Simulation summary

## m-HfO<sub>2</sub>, v<sub>Hf</sub> center, net spin moment: 1 μB for charge -1, 0 μB for charge -2, metastable defect configuration for charge -2
DD-r2SCAN results
remark: one charge is never the lowest (negative U); one vibration describes it poorly; the host also self-traps holes; from an extrapolated curve; such barriers missed their lab check, and real ones can be far lower
classical capture barrier from the configuration-coordinate curves (hole capture at charge -2): 0.29 eV

## wurtzite GaN in P63mc, Sr on Ga's site, net spin 1 μB at charge 0 and 0 μB at charge -1
HSE06 results
remark: the carrier changes its orbital on the way; from an extrapolated curve; such barriers missed their lab check, and real ones can be far lower
classical capture barrier from the configuration-coordinate curves (hole capture at charge -1): 0.02 eV

## Ga1 In1 O4 Zn1 in P2/m, #10, P<sub>O</sub> center, no cation disorder, O site with first shell of 3 In + 1 Zn at mean distance 2.12 Å, net spin moment 1 μB in charge state +4 and 0 μB in charge state +3
r2SCAN results
remark: it has rearranged away from the named sites; one charge is never the lowest (negative U); an unsure charge correction; one vibration describes it poorly; such barriers missed their lab check, and real ones can be far lower
classical capture barrier from the configuration-coordinate curves (hole capture at charge +3): 0.02 eV

## Si-I, Ta<sub>i</sub> center, spin state with total moment 3 μB for defect charge +2 and 2 μB for defect charge +1
HSE06 results
remark: the spin is unsure; from an extrapolated curve; such barriers missed their lab check, and real ones can be far lower
classical capture barrier from the configuration-coordinate curves (electron capture at charge +2): 1.55 eV

## beta-Si<sub>3</sub>N<sub>4</sub>, Se<sub>N</sub> center, 3-fold Si-coordinated N site, mean distance 1.73 Å, total magnetic moment 0 μB for q = +1 and 1 μB for q = 0, metastable configuration for q = +1
HSE06 results
remark: one charge is never the lowest (negative U); one vibration describes it poorly; from an extrapolated curve; such barriers missed their lab check, and real ones can be far lower
classical capture barrier from the configuration-coordinate curves (electron capture at charge +1): 0.03 eV
Marcus capture barrier (electron capture at charge +1): 0.03 eV
Marcus capture barrier (hole capture at charge 0): 0.25 eV

## beta-Ga<sub>2</sub>O<sub>3</sub> in C2/m, #12, As<sub>O</sub> center, 3-fold Ga-coordinated O site, mean distance 1.87 Å, total magnetic moment 1 μB for q = +2 and 0 μB for q = +1, metastable configuration for q = +2
HSE06 results
remark: one charge is never the lowest (negative U); the carrier changes its orbital on the way; such barriers missed their lab check, and real ones can be far lower
classical capture barrier from the configuration-coordinate curves (electron capture at charge +2): 0.49 eV
Marcus capture barrier (electron capture at charge +2): 0.76 eV

## α-quartz SiO<sub>2</sub> in P3<sub>2</sub>21, #154, vanadium substitutional on Si, spin state with total moment 0 μB for defect charge +1 and 1 μB for defect charge 0
DD-r2SCAN results
remark: such barriers missed their lab check, and real ones can be far lower
classical capture barrier from the configuration-coordinate curves (hole capture at charge 0): 1.22 eV
Marcus capture barrier (hole capture at charge 0): 1.07 eV